Task: estimate the r²SCAN result for CoAlSi (space group Pnma).
Answer: net magnetic moment 0.1 μB per atom

Task: estimate the r²SCAN+rVV10 result for Li2CrMoO4 (space group Pmc2_1).
Answer: net magnetic moment 0.1 μB per atom

Q: What does r²SCAN give for Th2Ni3S2 (space group P21/m)?
A: The net magnetic moment is 0.0 μB per atom.

Q: What does r²SCAN give for LaICl2 (space group Cmcm)?
A: The net magnetic moment is 0.0 μB per atom.

Q: What does r²SCAN+rVV10 give for Rb5S2Cl (space group Pnma)?
A: The net magnetic moment is 0.0 μB per atom.

Q: What does r²SCAN give for PrMg3Bi4 (space group P-3m1) (remark: 4f moments left out)?
A: The net magnetic moment is 0.0 μB per atom.

Task: estimate the r²SCAN result for ScNi4Sn (space group F-43m).
Answer: net magnetic moment 0.0 μB per atom

Task: estimate the r²SCAN result for Pb2PdF6 (space group Cmce).
Answer: net magnetic moment 0.0 μB per atom

Task: estimate the r²SCAN result for HfMo4Sb4 (space group I4/m).
Answer: net magnetic moment 0.0 μB per atom

Task: estimate the r²SCAN+U result for FeVF6 (space group R-3).
Answer: net magnetic moment 0.4 μB per atom

Task: estimate the r²SCAN result for LaOsGe (space group P4/nmm).
Answer: net magnetic moment 0.0 μB per atom

Task: estimate the r²SCAN result for NaAgMnTe2 (space group Fdd2).
Answer: net magnetic moment 0.0 μB per atom

Task: estimate the r²SCAN result for Ir4PtB2 (space group P-3m1).
Answer: net magnetic moment 0.0 μB per atom

Q: What does r²SCAN give for RbBeAs (space group P4/nmm)?
A: The net magnetic moment is 0.0 μB per atom.

Task: estimate the r²SCAN result for AgFeS2 (space group P1).
Answer: net magnetic moment 0.2 μB per atom

Q: What does r²SCAN give for HfTi7C (space group P3m1)?
A: The net magnetic moment is 0.0 μB per atom.

Q: What does GGA-PBE give for TlTaCl6 (space group P-31c)?
A: The net magnetic moment is 0.0 μB per atom.

Task: estimate the r²SCAN result for CsK2CoO2 (space group I4/mmm).
Answer: net magnetic moment 0.0 μB per atom

Task: estimate the DFT-LDA result for AgCdI3 (space group Cc).
Answer: net magnetic moment 0.0 μB per atom

Q: What does r²SCAN give for Co2SiO4 (space group I-42d)?
A: The net magnetic moment is 0.0 μB per atom.

Q: What does r²SCAN+U+rVV10 give for FeMoCl6 (space group R3)?
A: The net magnetic moment is 0.0 μB per atom.

Task: estimate the rev-vdW-DF2 result for InSbSi2Se6 (space group R3).
Answer: net magnetic moment 0.0 μB per atom

Q: What does r²SCAN+rVV10 give for SrPdF6 (space group R-3m)?
A: The net magnetic moment is 0.0 μB per atom.

Q: What does r²SCAN+D3 give for MgSc2S4 (space group Fd-3m)?
A: The net magnetic moment is 0.0 μB per atom.